Relaxed structures from a DFT study of Zn on Ge's site at the perfect screw dislocation in Ge (Fd-3m)

They can include metastable forms and reference structures, such as a clean host or a free molecule. Learned potentials proposed many of the starting structures, and made any amorphous part.

The defect in the dipole's cell (Ge575Zn, charge -2), relaxed in r2SCAN:
576
Lattice="21.2816 -19.7002 2.0054 20.7081 19.7002 -2.014 0 0 16.0607" pbc="T T T"
Ge 30.173 10.253 -1
Ge 27.838 9.481 -0.772
Ge 13.869 6.909 -0.665
Ge 13.873 9.368 -0.732
Ge 25.525 6.195 -0.561
Ge 16.191 10.212 -0.589
Ge 23.175 10.289 -0.568
Ge 16.183 12.671 -0.556
Ge 25.485 13.594 -0.607
Ge 18.556 6.138 -0.492
Ge 20.871 6.984 -0.481
Ge 20.857 9.445 -0.526
Ge 23.163 12.751 -0.516
Ge 18.498 13.516 -0.476
Ge 18.59 3.68 -0.346
Ge 18.464 15.975 -0.338
Ge 20.773 16.826 -0.314
Ge 20.71 19.283 -0.056
Ge 14.192 -0.475 0.047
Ge 16.45 0.379 -0.036
Ge 40.803 0.396 -0.004
Ge 5.835 0.473 0.083
Ge 30.072 0.539 0.283
Ge 25.761 -3.662 0.406
Ge 14.116 -2.939 0.371
Ge 5.712 2.922 0.371
Ge 36.061 3.593 0.432
Ge 33.759 2.677 0.536
Ge 28.08 -2.816 0.55
Ge 8.045 3.673 0.625
Ge 11.826 -6.295 0.748
Ge 11.836 -3.875 0.666
Ge 8.047 6.152 0.728
Ge 30.467 -6.975 0.86
Ge 31.354 6.971 0.887
Ge 10.364 9.423 1.003
Ge 31.357 9.431 0.956
Ge 9.471 -6.986 1.084
Ge 10.361 6.956 1.087
Ge 32.772 -6.155 1.212
Ge 29 6.277 1.218
Ge 12.699 10.205 1.228
Ge 32.817 -3.68 1.297
Ge 28.996 3.857 1.3
Ge 26.678 10.292 1.287
Ge 26.673 12.761 1.347
Ge 7.061 -2.772 1.438
Ge 12.754 2.801 1.401
Ge 15.053 6.109 1.392
Ge 17.363 9.403 1.435
Ge 24.35 9.473 1.422
Ge 15.018 13.497 1.443
Ge 35.12 -2.85 1.531
Ge 15.074 3.647 1.546
Ge 22.044 6.168 1.535
Ge 17.374 6.944 1.487
Ge 24.36 7.013 1.457
Ge 19.68 10.248 1.481
Ge 19.665 12.707 1.525
Ge 21.979 13.551 1.517
Ge 4.746 -3.638 1.562
Ge 26.715 2.92 1.59
Ge 10.755 -0.565 1.671
Ge 19.765 2.856 1.698
Ge 22.071 3.707 1.675
Ge 21.943 16.009 1.661
Zn 34.96 -0.473 1.926
Ge 26.637 0.456 1.916
Ge 17.543 -0.455 2.033
Ge 24.38 -0.398 1.993
Ge 37.229 0.349 2.01
Ge 2.285 0.438 1.987
Ge 12.972 0.372 1.96
Ge 19.845 0.401 1.979
Ge 6.973 -0.337 2.113
Ge 20.033 -16.846 2.284
Ge 22.337 -15.987 2.297
Ge 22.242 -3.7 2.3
Ge 17.597 -2.912 2.275
Ge 24.548 -2.845 2.343
Ge 22.319 -13.528 2.434
Ge 19.956 -7.004 2.437
Ge 22.271 -6.158 2.446
Ge 15.289 -3.757 2.381
Ge 37.276 2.796 2.376
Ge 4.54 3.741 2.385
Ge 17.648 -12.775 2.484
Ge 24.634 -12.685 2.508
Ge 17.645 -10.312 2.53
Ge 24.637 -10.223 2.542
Ge 19.963 -9.464 2.484
Ge 15.301 -6.214 2.523
Ge 15.329 -13.633 2.579
Ge 26.965 -6.916 2.615
Ge 10.625 -2.891 2.612
Ge 12.985 -9.499 2.739
Ge 26.954 -9.376 2.679
Ge 12.988 -7.048 2.742
Ge 29.341 -3.638 2.684
Ge 32.569 3.629 2.67
Ge 29.304 -6.115 2.802
Ge 9.2 3.009 2.758
Ge 32.543 6.098 2.812
Ge 30.116 0.593 2.931
Ge 9.103 0.599 3.044
Ge 30.176 10.268 3.021
Ge 33.985 -7.04 3.217
Ge 8.298 -6.127 3.163
Ge 30.211 3.004 3.216
Ge 11.552 6.116 3.165
Ge 8.314 -3.652 3.281
Ge 31.657 -2.855 3.325
Ge 11.553 3.645 3.311
Ge 27.849 7.02 3.289
Ge 13.867 9.402 3.288
Ge 27.845 9.48 3.274
Ge 13.875 6.936 3.357
Ge 16.194 10.213 3.43
Ge 23.173 10.28 3.445
Ge 25.482 13.581 3.395
Ge 36.262 -3.744 3.53
Ge 18.549 6.13 3.52
Ge 25.526 6.201 3.462
Ge 20.865 6.977 3.53
Ge 20.855 9.437 3.486
Ge 16.182 12.67 3.456
Ge 23.163 12.741 3.494
Ge 18.493 13.522 3.541
Ge 3.54 -2.835 3.631
Ge 16.266 2.818 3.613
Ge 25.545 3.742 3.591
Ge 38.571 -2.895 3.689
Ge 23.24 2.892 3.706
Ge 18.579 3.67 3.665
Ge 18.459 15.985 3.671
Ge 20.768 16.829 3.707
Ge 38.535 -0.426 3.916
Ge 27.983 -0.339 3.863
Ge 3.376 -0.39 3.984
Ge 21.007 -0.423 4.018
Ge 16.311 0.371 3.985
Ge 23.289 0.437 3.988
Ge 33.998 0.438 3.971
Ge 40.837 0.399 4.001
Ge 20.699 19.285 3.993
Ge 13.991 -0.489 4.096
Ge 5.635 0.461 4.065
Ge 23.517 -16.807 4.276
Ge 18.856 -16.016 4.325
Ge 18.767 -3.734 4.3
Ge 21.073 -2.879 4.275
Ge 31.801 -0.531 4.305
Ge 18.79 -6.192 4.439
Ge 25.756 -3.638 4.416
Ge 14.113 -2.938 4.385
Ge 5.711 2.924 4.389
Ge 36.056 3.643 4.429
Ge 18.84 -13.561 4.467
Ge 25.808 -13.501 4.518
Ge 21.152 -12.713 4.453
Ge 21.146 -10.255 4.494
Ge 23.464 -9.412 4.534
Ge 16.476 -7.034 4.518
Ge 23.46 -6.951 4.48
Ge 28.075 -2.777 4.529
Ge 14.163 -12.794 4.633
Ge 16.478 -9.493 4.554
Ge 25.779 -6.105 4.574
Ge 11.78 -3.687 4.642
Ge 33.729 2.801 4.62
Ge 28.129 -12.683 4.691
Ge 14.163 -10.339 4.696
Ge 28.133 -10.225 4.704
Ge 11.781 -6.167 4.749
Ge 7.991 3.862 4.68
Ge 8.003 6.282 4.759
Ge 30.475 -6.975 4.881
Ge 31.361 6.95 4.89
Ge 30.462 -9.438 4.957
Ge 10.368 9.434 5.019
Ge 31.355 9.416 4.965
Ge 9.465 -6.966 5.111
Ge 10.358 6.973 5.093
Ge 32.828 -6.276 5.211
Ge 29.045 6.149 5.246
Ge 32.841 -3.852 5.282
Ge 29.05 3.669 5.346
Ge 12.697 10.219 5.271
Ge 26.66 10.317 5.3
Ge 7.072 -2.814 5.419
Ge 12.766 2.76 5.447
Ge 15.052 6.091 5.405
Ge 17.366 9.395 5.45
Ge 24.345 9.473 5.438
Ge 26.657 12.773 5.366
Ge 22.037 6.171 5.549
Ge 17.374 6.933 5.505
Ge 24.351 7.013 5.473
Ge 19.683 10.244 5.494
Ge 19.671 12.706 5.535
Ge 15.018 13.498 5.454
Ge 21.989 13.552 5.529
Ge 4.753 -3.658 5.562
Ge 35.12 -2.905 5.56
Ge 26.716 2.921 5.604
Ge 15.083 3.624 5.565
Ge 9.072 0.552 5.686
Ge 19.757 2.857 5.708
Ge 22.063 3.713 5.686
Ge 21.956 16.013 5.671
Ge 35.15 -0.432 5.911
Ge 26.837 0.471 5.889
Ge 17.538 -0.458 5.997
Ge 6.856 -0.385 5.978
Ge 24.518 -0.389 5.999
Ge 19.821 0.401 5.966
Ge 37.43 0.371 6.001
Ge 12.856 0.325 6.126
Ge 2.29 0.437 6.061
Ge 20.044 -16.844 6.285
Ge 22.348 -15.994 6.309
Ge 22.253 -3.689 6.318
Ge 17.588 -2.913 6.28
Ge 22.327 -13.534 6.447
Ge 15.284 -3.762 6.399
Ge 24.566 -2.836 6.367
Ge 37.267 2.816 6.362
Ge 4.539 3.742 6.399
Ge 17.655 -12.755 6.498
Ge 24.641 -12.69 6.524
Ge 17.651 -10.297 6.548
Ge 19.969 -9.453 6.502
Ge 19.963 -6.995 6.457
Ge 15.301 -6.22 6.529
Ge 22.279 -6.149 6.463
Ge 15.338 -13.601 6.605
Ge 24.636 -10.231 6.556
Ge 26.956 -6.948 6.623
Ge 9.202 2.876 6.626
Ge 12.978 -9.499 6.722
Ge 26.961 -9.414 6.688
Ge 12.978 -7.038 6.705
Ge 29.281 -3.656 6.669
Ge 32.503 3.658 6.728
Ge 29.279 -6.128 6.813
Ge 10.627 -3.02 6.775
Ge 32.519 6.125 6.85
Ge 31.702 -0.605 6.937
Ge 30.174 10.253 7.031
Ge 10.726 -0.61 7.059
Ge 8.278 -6.124 7.189
Ge 31.632 -3.016 7.213
Ge 11.531 6.112 7.171
Ge 33.979 -7.024 7.284
Ge 8.275 -3.655 7.33
Ge 11.513 3.638 7.293
Ge 27.838 7.029 7.253
Ge 13.874 9.366 7.297
Ge 27.838 9.481 7.258
Ge 30.196 2.882 7.383
Ge 13.87 6.907 7.364
Ge 16.192 10.21 7.437
Ge 25.487 13.592 7.423
Ge 18.559 6.133 7.537
Ge 25.525 6.195 7.469
Ge 20.872 6.983 7.55
Ge 20.859 9.443 7.504
Ge 23.177 10.288 7.462
Ge 16.184 12.673 7.468
Ge 23.166 12.75 7.514
Ge 36.269 -3.741 7.572
Ge 3.563 -2.838 7.636
Ge 16.285 2.825 7.64
Ge 25.541 3.737 7.609
Ge 18.5 13.513 7.553
Ge 38.578 -2.905 7.713
Ge 23.233 2.892 7.712
Ge 18.592 3.676 7.685
Ge 18.468 15.972 7.69
Ge 20.777 16.824 7.716
Ge 33.835 0.313 7.887
Ge 38.517 -0.45 8.002
Ge 3.521 -0.39 8.01
Ge 20.984 -0.422 8.006
Ge 27.854 -0.383 8.025
Ge 16.45 0.378 7.994
Ge 23.285 0.434 7.952
Ge 40.803 0.402 8.034
Ge 20.707 19.28 7.978
Ge 14.193 -0.476 8.077
Ge 5.839 0.474 8.116
Ge 23.513 -16.804 8.303
Ge 18.864 -16.025 8.33
Ge 18.759 -3.727 8.311
Ge 21.066 -2.877 8.286
Ge 30.069 0.555 8.323
Ge 25.757 -3.661 8.435
Ge 14.117 -2.939 8.402
Ge 5.713 2.922 8.403
Ge 36.065 3.616 8.435
Ge 18.837 -13.568 8.475
Ge 25.81 -13.5 8.543
Ge 21.15 -12.722 8.462
Ge 21.144 -10.264 8.507
Ge 23.461 -9.42 8.547
Ge 16.467 -7.03 8.535
Ge 23.455 -6.961 8.496
Ge 18.782 -6.187 8.452
Ge 16.472 -9.49 8.571
Ge 25.775 -6.124 8.588
Ge 28.076 -2.814 8.578
Ge 33.747 2.751 8.565
Ge 14.147 -12.774 8.652
Ge 14.145 -10.307 8.711
Ge 11.837 -3.875 8.696
Ge 8.047 3.672 8.656
Ge 28.124 -12.663 8.759
Ge 28.129 -10.21 8.751
Ge 11.826 -6.295 8.778
Ge 8.048 6.152 8.759
Ge 30.467 -6.967 8.893
Ge 31.35 6.979 8.923
Ge 30.466 -9.434 8.975
Ge 10.363 9.423 9.035
Ge 31.355 9.438 8.991
Ge 9.471 -6.986 9.115
Ge 10.362 6.955 9.116
Ge 32.785 -6.169 9.246
Ge 32.778 -3.693 9.342
Ge 28.989 3.859 9.331
Ge 28.997 6.28 9.25
Ge 12.7 10.196 9.259
Ge 26.678 10.292 9.317
Ge 12.756 2.799 9.43
Ge 15.054 6.108 9.422
Ge 26.674 12.76 9.377
Ge 7.063 -2.772 9.467
Ge 17.375 6.94 9.514
Ge 24.36 7.013 9.488
Ge 17.365 9.398 9.461
Ge 24.351 9.473 9.452
Ge 19.68 10.246 9.51
Ge 15.016 13.485 9.467
Ge 21.981 13.549 9.545
Ge 4.748 -3.639 9.591
Ge 35.111 -2.939 9.602
Ge 26.71 2.921 9.622
Ge 15.074 3.646 9.575
Ge 22.045 6.168 9.565
Ge 19.666 12.705 9.555
Ge 10.757 -0.566 9.701
Ge 19.766 2.855 9.729
Ge 22.072 3.707 9.706
Ge 21.945 16.007 9.692
Ge 34.965 -0.493 9.911
Ge 26.635 0.455 9.943
Ge 24.377 -0.398 10.022
Ge 2.284 0.438 10.018
Ge 12.974 0.371 9.99
Ge 19.846 0.401 10.01
Ge 37.289 0.364 10.022
Ge 17.544 -0.455 10.063
Ge 6.978 -0.338 10.143
Ge 20.032 -16.842 10.307
Ge 22.339 -15.987 10.328
Ge 22.24 -3.7 10.33
Ge 17.597 -2.912 10.306
Ge 15.289 -3.756 10.412
Ge 24.545 -2.845 10.373
Ge 37.242 2.815 10.396
Ge 4.54 3.74 10.417
Ge 22.318 -13.528 10.464
Ge 17.651 -12.771 10.51
Ge 24.633 -12.686 10.539
Ge 19.963 -9.464 10.514
Ge 19.956 -7.004 10.468
Ge 22.27 -6.158 10.476
Ge 15.33 -13.615 10.606
Ge 17.645 -10.309 10.561
Ge 24.635 -10.225 10.572
Ge 26.959 -6.921 10.645
Ge 15.301 -6.213 10.554
Ge 10.626 -2.891 10.642
Ge 26.951 -9.379 10.711
Ge 29.317 -3.648 10.714
Ge 32.554 3.633 10.708
Ge 12.984 -9.496 10.772
Ge 12.988 -7.046 10.774
Ge 29.297 -6.122 10.837
Ge 9.201 3.008 10.789
Ge 32.542 6.105 10.845
Ge 30.096 0.597 10.946
Ge 9.106 0.598 11.075
Ge 30.173 10.273 11.054
Ge 8.299 -6.126 11.194
Ge 11.551 6.115 11.195
Ge 33.982 -7.051 11.257
Ge 8.314 -3.651 11.312
Ge 30.199 3.005 11.252
Ge 11.554 3.644 11.34
Ge 27.847 7.021 11.322
Ge 13.866 9.399 11.322
Ge 27.844 9.482 11.306
Ge 31.631 -2.891 11.367
Ge 13.875 6.933 11.387
Ge 25.482 13.581 11.425
Ge 18.549 6.13 11.55
Ge 25.525 6.202 11.494
Ge 20.854 9.437 11.516
Ge 16.195 10.208 11.451
Ge 23.172 10.28 11.475
Ge 16.183 12.663 11.483
Ge 23.162 12.741 11.525
Ge 36.275 -3.757 11.613
Ge 16.267 2.818 11.644
Ge 25.545 3.743 11.624
Ge 20.865 6.977 11.56
Ge 18.494 13.52 11.57
Ge 38.584 -2.911 11.725
Ge 3.542 -2.836 11.659
Ge 23.241 2.893 11.737
Ge 18.58 3.67 11.695
Ge 18.462 15.981 11.72
Ge 20.77 16.827 11.735
Ge 27.974 -0.34 11.895
Ge 38.513 -0.453 11.986
Ge 3.381 -0.391 12.012
Ge 21.008 -0.423 12.049
Ge 16.312 0.372 12.015
Ge 23.29 0.437 12.019
Ge 40.821 0.395 12.026
Ge 20.695 19.282 12.019
Ge 13.992 -0.489 12.126
Ge 33.966 0.353 12.052
Ge 5.638 0.46 12.092
Ge 23.516 -16.808 12.308
Ge 18.767 -3.734 12.331
Ge 21.073 -2.879 12.306
Ge 31.737 -0.573 12.307
Ge 18.851 -16.037 12.353
Ge 25.75 -3.64 12.446
Ge 14.114 -2.938 12.416
Ge 5.711 2.923 12.419
Ge 18.826 -13.575 12.496
Ge 25.806 -13.503 12.549
Ge 21.143 -12.726 12.483
Ge 21.139 -10.264 12.524
Ge 16.476 -7.033 12.549
Ge 23.455 -6.956 12.51
Ge 18.79 -6.192 12.469
Ge 36.06 3.629 12.477
Ge 16.478 -9.493 12.585
Ge 23.458 -9.42 12.564
Ge 25.775 -6.109 12.606
Ge 28.066 -2.778 12.566
Ge 33.74 2.783 12.625
Ge 14.164 -12.793 12.665
Ge 28.127 -12.686 12.722
Ge 14.162 -10.337 12.728
Ge 28.131 -10.228 12.735
Ge 11.78 -3.686 12.673
Ge 7.991 3.86 12.711
Ge 11.781 -6.165 12.781
Ge 8.002 6.28 12.79
Ge 30.469 -6.981 12.916
Ge 31.359 6.952 12.923
Ge 30.459 -9.442 12.989
Ge 31.354 9.419 12.994
Ge 9.464 -6.962 13.143
Ge 10.357 6.971 13.123
Ge 10.366 9.431 13.051
Ge 32.823 -6.287 13.249
Ge 32.835 -3.866 13.324
Ge 29.043 6.15 13.278
Ge 12.694 10.217 13.303
Ge 26.659 10.318 13.332
Ge 7.073 -2.813 13.449
Ge 29.054 3.67 13.388
Ge 15.052 6.092 13.436
Ge 26.656 12.774 13.397
Ge 12.766 2.761 13.478
Ge 17.373 6.937 13.534
Ge 24.35 7.013 13.505
Ge 17.363 9.399 13.48
Ge 24.343 9.474 13.469
Ge 19.682 10.245 13.524
Ge 15.024 13.478 13.48
Ge 4.753 -3.658 13.593
Ge 35.119 -2.94 13.629
Ge 26.718 2.921 13.637
Ge 15.083 3.624 13.596
Ge 22.036 6.172 13.579
Ge 19.669 12.706 13.568
Ge 21.986 13.553 13.558
Ge 9.073 0.553 13.716
Ge 19.757 2.858 13.74
Ge 22.063 3.713 13.718
Ge 21.955 16.014 13.704
Ge 26.837 0.472 13.925
Ge 17.538 -0.458 14.028
Ge 35.145 -0.479 13.989
Ge 6.856 -0.384 14.008
Ge 24.518 -0.39 14.031
Ge 19.821 0.402 13.997
Ge 2.287 0.434 14.082
Ge 37.419 0.352 14.07
Ge 12.855 0.326 14.156
Ge 20.035 -16.85 14.322
Ge 22.342 -16 14.339
Ge 22.253 -3.69 14.35
Ge 17.589 -2.912 14.311
Ge 15.284 -3.762 14.43
Ge 24.566 -2.838 14.4
Ge 37.262 2.8 14.414
Ge 4.535 3.738 14.428
Ge 22.322 -13.539 14.478
Ge 17.651 -12.764 14.532
Ge 19.967 -9.458 14.533
Ge 19.962 -6.998 14.488
Ge 22.278 -6.151 14.495
Ge 15.332 -13.607 14.638
Ge 24.637 -12.694 14.554
Ge 17.649 -10.303 14.579
Ge 24.632 -10.235 14.586
Ge 15.301 -6.22 14.56
Ge 26.957 -9.418 14.719
Ge 12.978 -7.038 14.737
Ge 26.953 -6.952 14.653
Ge 29.281 -3.659 14.698
Ge 9.202 2.876 14.657
Ge 12.978 -9.499 14.755
Ge 29.274 -6.13 14.847
Ge 10.626 -3.019 14.806
Ge 32.528 3.629 14.774
Ge 31.713 -0.594 14.927
Ge 32.52 6.106 14.87
Ge 10.726 -0.61 15.09
Ge 8.276 -6.121 15.22
Ge 31.626 -3.007 15.246
Ge 11.53 6.112 15.202
Ge 33.978 -7.027 15.323
Ge 11.513 3.638 15.323
Ge 27.838 7.03 15.285
Ge 8.274 -3.653 15.361
Ge 30.207 2.872 15.418
Ge 36.267 -3.78 15.64
Ge 25.542 3.737 15.641
Ge 38.566 -2.9 15.75
Ge 3.562 -2.839 15.666
Ge 16.284 2.825 15.67
Ge 23.234 2.892 15.743
Ge 3.517 -0.39 16.037
Ge 20.985 -0.423 16.037
Ge 33.798 0.192 15.971
Ge 23.286 0.434 15.984
Ge 27.852 -0.385 16.06
Ge 38.52 -0.445 16.081
Ge 23.51 -16.808 16.333
Ge 18.759 -3.728 16.342
Ge 21.066 -2.877 16.317
Ge 18.858 -16.034 16.369
Ge 18.834 -13.575 16.511
Ge 21.147 -12.726 16.495
Ge 21.142 -10.267 16.538
Ge 23.455 -6.962 16.527
Ge 18.782 -6.188 16.483
Ge 25.808 -13.504 16.573
Ge 16.472 -9.493 16.602
Ge 23.459 -9.422 16.578
Ge 16.467 -7.033 16.565
Ge 25.775 -6.125 16.619
Ge 14.145 -12.784 16.689
Ge 14.145 -10.314 16.741
Ge 28.12 -12.667 16.789
Ge 28.126 -10.215 16.78
Ge 30.459 -9.44 17.007
